WC gives Mo₄Te₃ (R3̄m, rhombohedral) a DOS near E_F (about ±0.2 eV) of 0.751 states/eV per atom.

RPBE predicts that YReSi (P4/nmm) (on the lattice of YMnSi) has a DOS near E_F (about ±0.2 eV) of 0.787 states/eV per atom.

DFT-PBE gives MgCuAsCl (I4̄m2, tetragonal) a DOS near E_F (about ±0.2 eV) of 0.434 states/eV per atom.

DFT (LDA) predicts that TaSi₃C₄ (P3m1, trigonal) has a DOS near E_F (about ±0.2 eV) of 0.369 states/eV per atom.

DFT-PBE gives SiGe (I4̄m2, tetragonal) a DOS near E_F (about ±0.2 eV) of 0.361 states/eV per atom and a mean Fermi velocity ⟨v_F⟩ of 13.15 10⁵ m/s.

PW91 gives TiNbSi₄ (F222, orthorhombic) a DOS near E_F (about ±0.2 eV) of 0.266 states/eV per atom.

WC gives NbBSi₂ (R3m, rhombohedral) (under biaxial strain of +3% in the (0001) plane) a DOS near E_F (about ±0.2 eV) of 0.525 states/eV per atom and a mean Fermi velocity ⟨v_F⟩ of 4.585 10⁵ m/s.

DFT-PBE predicts that NbZrO₄ (P4̄m2, tetragonal) has a DOS near E_F (about ±0.2 eV) of 0.644 states/eV per atom.

PBE+D3(BJ) gives HfZrCl6 (P312) (at 1.5 GPa) a DOS near E_F (about ±0.2 eV) of 0.784 states/eV per atom.

DFT (LDA) predicts that PtIr₃GeSi₃ (Pm, monoclinic) (uniaxially strained by +2.4% along [010]) has a DOS near E_F (about ±0.2 eV) of 0.320 states/eV per atom.

DFT-PBEsol gives In₂TeS (R3̄m, rhombohedral) a DOS near E_F (about ±0.2 eV) of 0.486 states/eV per atom and a mean Fermi velocity ⟨v_F⟩ of 7.297 10⁵ m/s.

DFT (r2SCAN) gives rutile-type PdF2 (P42/mnm) a DOS near E_F (about ±0.2 eV) of 0.836 states/eV per atom.

DFT-PBEsol gives BiAlSe₃ (R3̄c, rhombohedral) (fixed YAlSe₃ cell) (remark: doubtful) a DOS near E_F (about ±0.2 eV) of 0.117 states/eV per atom.

PBEsol+SOC predicts that hcp scandium has a DOS near E_F (about ±0.2 eV) of 1.913 states/eV per atom and a mean Fermi velocity ⟨v_F⟩ of 2.447 10⁵ m/s.

LDA+SOC predicts that rock-salt NbC (Fm-3m) has a DOS near E_F (about ±0.2 eV) of 0.370 states/eV per atom and a mean Fermi velocity ⟨v_F⟩ of 7.932 10⁵ m/s.

DFT-PBEsol gives Sn₄SiGe₃ (Cm, monoclinic) (under biaxial strain of -3% in the (001) plane) a DOS near E_F (about ±0.2 eV) of 0.123 states/eV per atom, a total energy per atom referenced to zero strain of 17.18 meV per atom and an average of the two in-plane principal stresses (tension taken as positive) of -3.229 GPa.